(10-10) TiHg2 surface (P6/mmm) by r2SCAN+D4 -> surface energy per unit area 0.88 J m⁻²
ZrNb3Mn8 (P3m1), spin-unpolarized by DFT-r2SCAN -> mass density 8.50 g cm⁻³, atomisation energy per atom 4.08 eV atom⁻¹, DOS at E_F 1.531 per eV per atom